DFT results

At the r²SCAN+rVV10 level, NbTe₄ [P4/mcc, #124] shows a highest mode slope of 2.9 cm-1/GPa, a highest mode Gruneisen parameter of 0.55, a least Gruneisen parameter of modes from 50 cm-1 of -0.3 and a bulk modulus of 42 GPa.

At the DFT (r2SCAN) level, La₂Ti₂O₇ [Cmc2₁, #36] shows a highest mode slope of 0.4 cm-1/GPa, a highest mode Gruneisen parameter of 0.07 and a bulk modulus of 133 GPa.

At the r²SCAN+U level, jacobsite (MnFe₂O₄) shows a highest mode slope of 4.2 cm-1/GPa, a highest mode Gruneisen parameter of 1.15, a least Gruneisen parameter of modes from 50 cm-1 of -0.3 and a bulk modulus of 172 GPa. Experimentally, MnFe2O4 (Fd-3m) has a bulk modulus of 185 GPa (spinel).

At the DFT (r2SCAN) level, chalcopyrite CuAlS₂ [I-42d, #122] shows a highest mode slope of 7.0 cm-1/GPa, a highest mode Gruneisen parameter of 1.40, a least Gruneisen parameter of modes from 50 cm-1 of -0.1 and a bulk modulus of 88 GPa. Measurements on it find a bulk modulus of 94 GPa (chalcopyrite).

At the DFT (r2SCAN) level, Y₃Rh₃Ga₈ [Immm, #71] shows a highest mode slope of 3.5 cm-1/GPa, a highest mode Gruneisen parameter of 1.49, a least Gruneisen parameter of modes from 50 cm-1 of 1.0 and a bulk modulus of 104 GPa.

At the DFT (r2SCAN) level, LaGdO₃ [Pnma, #62] shows a highest mode slope of 4.8 cm-1/GPa, a highest mode Gruneisen parameter of 1.10, a least Gruneisen parameter of modes from 50 cm-1 of -4.5 and a bulk modulus of 136 GPa.

According to DFT (r2SCAN), TiGeSi [C2/c, #15] has a highest mode slope of 4.7 cm-1/GPa, a highest mode Gruneisen parameter of 1.63, a least Gruneisen parameter of modes from 50 cm-1 of 1.4 and a bulk modulus of 132 GPa.

At the DFT (r2SCAN) level, Sc₆MoO₁₂ [R-3, #148] shows a highest mode slope of 4.5 cm-1/GPa, a highest mode Gruneisen parameter of 0.99, a least Gruneisen parameter of modes from 50 cm-1 of 0.33 and a bulk modulus of 179 GPa.